According to r²SCAN+rVV10, Si2H6 adsorbed on OH/H2O-terminated GaN(0001), 3 OH and 1 H2O per 4 top Ga atoms (molecularly adsorbed at 0.95 per nm²) (remark: the slab has an unscreened polarization field; the surface is metastable, as it has a lower form) has a shortest nonbonded Si···O distance between adsorbate Si and surface O of 3.22 Å, a maximum change in Si–Si bond length upon adsorption of 0.010 Å and a largest Δr(Si–H) upon adsorption of 0.003 Å.